## gaseous Cr(CO)4(SMe2)⁺, doublet, cation of: tetracarbonyl(dimethyl sulfide)chromium
B2GP-PLYP-D3(BJ)//ωB97X-D3(BJ) results
remark: a ground state's spin is unsure
quartet-state electronic energy with respect to the doublet state: 0.48 eV